Computed values

We ran DFT (r2SCAN) on wurtzite-stannite Cu₂CdSiS₄ (remark: no self-trapped carrier was found) and found that its self-trapping energy EST of a hole is 0.00 eV.
When Na₃SnO₃(NH₂) (space group P1̄) is calculated with DFT (r2SCAN), the self-trapping energy EST of a hole is 0.846 eV and the hole polaron level above the VBM is 2.14 eV.
We ran r²SCAN+rVV10 on ZnAlBiTe (space group R3m) (remark: no self-trapped carrier was found) and found that its self-trapping energy EST of a hole is 0.00 eV.
When CuZn3InS5 (space group P1) is calculated with DFT (r2SCAN) (remark: no self-trapped carrier was found), the self-trapping energy EST of a hole is 0.00 eV.
We ran DFT (r2SCAN) on kesterite Li₂CuPS₄ and found that its self-trapping energy EST of a hole is 0.03 eV and its hole polaron level above the VBM is 0.22 eV.
We ran r²SCAN+rVV10 on Mg₂CdTe₃ (space group Cc) (remark: no self-trapped carrier was found) and found that its self-trapping energy EST of a hole is 0.00 eV.
When Mg2CdZnS4 (space group I-42m) is calculated with DFT (r2SCAN) (remark: no self-trapped carrier was found), the self-trapping energy EST of a hole is 0.00 eV.
We ran DFT (r2SCAN) on NaWO2(AsO4) (space group Pna21) and found that its self-trapping energy EST of a hole is 0.861 eV and its hole polaron level above the VBM is 2.23 eV.
When Hg3BeSe4 (space group I-42m) is calculated with DFT (r2SCAN) (remark: no self-trapped carrier was found), the self-trapping energy EST of a hole is 0.00 eV.
We ran DFT (r2SCAN) on BaSc2S4 (space group Pnma) (remark: no self-trapped carrier was found) and found that its self-trapping energy EST of a hole is 0.00 eV.
When rhombohedral tetraaluminium tricarbide (space group R3̄m) is calculated with DFT (r2SCAN) (remark: no self-trapped carrier was found), the self-trapping energy EST of a hole is 0.00 eV.
When alpha-sodium metathioantimonite is calculated with DFT (r2SCAN) (remark: no self-trapped carrier was found), the self-trapping energy EST of a hole is 0.00 eV.
When ScInTe3 (space group Cmc21) is calculated with r²SCAN+rVV10 (remark: no self-trapped carrier was found), the self-trapping energy EST of a hole is 0.00 eV.
When CdZn4Te5 (space group P3m1) is calculated with r²SCAN+rVV10 (remark: no self-trapped carrier was found), the self-trapping energy EST of a hole is 0.00 eV.
When AgMg₂GaTe₄ (space group I4̄2m) is calculated with DFT (r2SCAN) (remark: no self-trapped carrier was found), the self-trapping energy EST of a hole is 0.00 eV.
We ran r²SCAN+rVV10 on BaAu₂S₂ (space group I4₁/amd) (remark: no self-trapped carrier was found) and found that its self-trapping energy EST of a hole is 0.00 eV.
When Ag₂O₃ (silver sesquioxide) (space group Fdd2) is calculated with DFT (r2SCAN) (remark: no self-trapped carrier was found), the self-trapping energy EST of a hole is 0.00 eV.
We ran r²SCAN+rVV10 on CuMgInTe₃ (space group I4̄2d) (remark: no self-trapped carrier was found) and found that its self-trapping energy EST of a hole is 0.00 eV.
We ran DFT (r2SCAN) on MgZn7Se8 (space group F-43m) (remark: no self-trapped carrier was found) and found that its self-trapping energy EST of a hole is 0.00 eV.
When BiInS₃ (space group P2₁/m) is calculated with r²SCAN+rVV10 (remark: no self-trapped carrier was found), the self-trapping energy EST of a hole is 0.00 eV.
We ran DFT (r2SCAN) on defect chalcopyrite cadmium aluminum sulfide and found that its self-trapping energy EST of a hole is 0.41 eV and its hole polaron level above the VBM is 1.33 eV.
When AgPtPS₂ (space group Cmc2₁) is calculated with DFT (r2SCAN) (remark: no self-trapped carrier was found), the self-trapping energy EST of a hole is 0.00 eV.
We ran DFT (r2SCAN) on RbLiSe₂O₇ (space group P1̄) and found that its self-trapping energy EST of a hole is 0.971 eV and its hole polaron level above the VBM is 2.52 eV.
When Sr₂SiO₄ (distrontium silicate) (space group Pnma) is calculated with DFT (r2SCAN), the self-trapping energy EST of a hole is 0.83 eV, the hole polaron level above the VBM is 2.16 eV and the depth of the self-trapped hole level on O is 2.16 eV.
When ordered Mg₀.₂Zn₀.₈O (space group P3m1) is calculated with DFT (r2SCAN) (remark: no self-trapped carrier was found), the self-trapping energy EST of a hole is 0.00 eV.
We ran DFT (r2SCAN) on Sr3Ga2O6 (space group R3c) and found that its self-trapping energy EST of a hole is 0.895 eV and its hole polaron level above the VBM is 2.20 eV.
We ran DFT (r2SCAN) on CsPaO₃ (space group Pm3̄m) (remark: no self-trapped carrier was found) and found that its self-trapping energy EST of a hole is 0.00 eV.
When Ti(CO₃)₂ (titanium(IV) carbonate) (space group Pa3̄) is calculated with DFT (r2SCAN), the self-trapping energy EST of a hole is 0.58 eV, the hole polaron level above the VBM is 1.67 eV and the depth of the self-trapped hole level on O is 1.67 eV.
When Sc4In2O9 (space group P-3c1) is calculated with DFT (r2SCAN), the self-trapping energy EST of a hole is 0.44 eV and the hole polaron level above the VBM is 1.40 eV.
When cryolite-type potassium hexafluoroyttrate (space group P2₁/c) is calculated with DFT (r2SCAN), the self-trapping energy EST of a hole is 2.18 eV, the hole polaron level above the VBM is 5.28 eV and the activation energy for hole hopping is 0.244 eV.
We ran r²SCAN+rVV10 on Ag(C₄H₆N₂S)(NO₃) (space group P2₁/c) and found that its self-trapping energy EST of a hole is 0.81 eV and its hole polaron level above the VBM is 1.75 eV.
When Mg₂HgTe₃ (space group Cc) is calculated with r²SCAN+rVV10 (remark: no self-trapped carrier was found), the self-trapping energy EST of a hole is 0.00 eV.